Computed values

ordered Hf0.5Ti0.5O2 (space group P-1) / Boltzmann equation in r2SCAN / share of the lattice thermal conductivity that is tunnelling between modes at 300 K by the Boltzmann equation in r2SCAN 7.87 % / ratio of the best direction's lattice thermal conductivity to the worst's at 300 K by the Boltzmann equation in r2SCAN 1.58 / lattice thermal conductivity in its worst direction at 300 K by the Boltzmann equation in r2SCAN 3.95 W/(m K) / mean width of the phonons, as a share of their frequency, at 300 K by the Boltzmann equation in r2SCAN 2.32 % / mean lattice thermal conductivity in r2SCAN at 300 K 5.4 W/(m K)